{"formula": "AlHfPt(112̄1) slab", "sg": "P6̄2m", "xc": "r²SCAN", "remark": "on the HfPt side of (11−21), next to Hf and Pt", "r²SCAN co-adsorption energy of adjacent CH₄ fragments [eV]": -0.38}